| Formula | Case | Method | Result |
|---|---|---|---|
| adsorbed In cluster of size n = 5 on Ag(111) | most stable 3D or vertical isomer | r2SCAN+rVV10 | shortest In-In distance in the cluster 3.10 Å; min. distance to a surface silver atom 2.81 Å; net Bader charge of the cluster 0.85 e; total Hirshfeld spin moment of the cluster 0.0 μB; cluster–substrate binding energy excluding the relaxation of the detached cluster (positive = bound) 6.28 eV |
| 5-atom In cluster on the bare, p(2×2)-reconstructed Si(100) surface with buckled dimers | most stable 3D or vertical isomer | r2SCAN+rVV10 | shortest In-In distance in the cluster 2.80 Å; min. distance to a surface silicon atom 2.64 Å; total Hirshfeld spin moment of the cluster 0.3 μB; cluster–substrate binding energy excluding the relaxation of the detached cluster (positive = bound) 10.22 eV |